At the LAK level, Pd3Au (I4/mmm, tetragonal) (remark: doubtful) shows a density of states within about 0.2 eV of the Fermi energy of 1.620 states/eV per atom and a mean magnitude of the group velocity on the Fermi surface of 2.163 10⁵ m/s. According to r²SCAN, W (Pm-3n, cubic) (-1.2% (110) biaxial strain) has a density of states within about 0.2 eV of the Fermi energy of 0.286 states/eV per atom, an E_strained − E_unstrained of 7.848 meV/atom and an average in-plane stress (tensile positive) of -6.568 GPa. At the HSE06 level, Co5Al4Pb (P4/mmm, tetragonal) shows a density of states within about 0.2 eV of the Fermi energy of 0.224 states/eV per atom. At the GGA-PBEsol level, Nb5In (P4/mmm, tetragonal) (+2.4% (001) biaxial strain) shows a density of states within about 0.2 eV of the Fermi energy of 0.750 states/eV per atom, an E_strained − E_unstrained of 16.66 meV/atom and an average in-plane stress (tensile positive) of 6.120 GPa. According to r2SCAN+rVV10, ZnNiP (I4/mmm) has a density of states within about 0.2 eV of the Fermi energy of 0.209 states/eV per atom. At the r²SCAN level, ScTiN (P3m1, trigonal) shows a density of states within about 0.2 eV of the Fermi energy of 0.739 states/eV per atom, a mean magnitude of the group velocity on the Fermi surface of 2.464 10⁵ m/s, a free-carrier plasma energy averaged over all directions of 3.127 eV, an in-plane Drude plasma frequency of 3.439 eV, an intraband plasma frequency ωp (E ∥ c) of 2.385 eV and a ⟨ρλ⟩ (orientational average) of 15.42 10⁻¹⁶ Ω m². According to LDA, hexagonal InFeO3 (P63/mmc) (at 6 GPa) (remark: not the ground state) has a density of states within about 0.2 eV of the Fermi energy of 0.690 states/eV per atom, a spin polarisation near the Fermi level of -77.17 % and a maximum local spin moment of 2.369 Bohr magnetons. According to GGA-PBEsol, Ti2AlCu (P4/mmm, tetragonal) (cell parameters taken from Ti2AlAg) has a density of states within about 0.2 eV of the Fermi energy of 1.240 states/eV per atom, a mean magnitude of the group velocity on the Fermi surface of 2.938 10⁵ m/s and a maximum local spin moment of 0.000 Bohr magnetons. According to SCAN, Ti4VC4 (I4/m, tetragonal) has a density of states within about 0.2 eV of the Fermi energy of 0.555 states/eV per atom. According to LDA, MgLaPtAu (R3m, rhombohedral) has a density of states within about 0.2 eV of the Fermi energy of 0.474 states/eV per atom and a mean magnitude of the group velocity on the Fermi surface of 5.713 10⁵ m/s. According to PBEsol+SOC, MgPd5As (P4/mmm) has a density of states within about 0.2 eV of the Fermi energy of 0.392 states/eV per atom. According to HISS, MgZr2Rh (P4mm) (at 4.5 GPa) has a density of states within about 0.2 eV of the Fermi energy of 0.364 states/eV per atom and a mean magnitude of the group velocity on the Fermi surface of 4.966 10⁵ m/s. At the HSE06 level, ZrAlZn (I4mm, tetragonal) shows a density of states within about 0.2 eV of the Fermi energy of 0.430 states/eV per atom, a mean magnitude of the group velocity on the Fermi surface of 5.825 10⁵ m/s, a G_Hill of 39.89 GPa, a VRH Young's modulus of 105.7 GPa, a C11 of 166.1 GPa and a C12 of 65.50 GPa. According to GGA-PBEsol, MgNi4Sb (F-43m, cubic) has a density of states within about 0.2 eV of the Fermi energy of 0.915 states/eV per atom, a G_Hill of 52.57 GPa, a VRH Young's modulus of 141.3 GPa, a C11 of 201.1 GPa, a C12 of 126.3 GPa and a C44 of 66.08 GPa. At the GGA-PBEsol level, Ti2Ru2CN (Imm2, orthorhombic) shows a density of states within about 0.2 eV of the Fermi energy of 0.604 states/eV per atom, a G_Hill of 99.13 GPa, a VRH Young's modulus of 258.2 GPa, a free-carrier plasma energy averaged over all directions of 3.797 eV, a ⟨ρλ⟩ (orientational average) of 11.26 10⁻¹⁶ Ω m² and a Voigt-Reuss-Hill Poisson ratio ν_VRH of 0.302. At the r²SCAN level, Ru2CuAl3 (Pm) (on the lattice of Ag2CuAl3) shows a density of states within about 0.2 eV of the Fermi energy of 0.753 states/eV per atom, a free-carrier plasma energy averaged over all directions of 2.935 eV and a ⟨ρλ⟩ (orientational average) of 15.45 10⁻¹⁶ Ω m².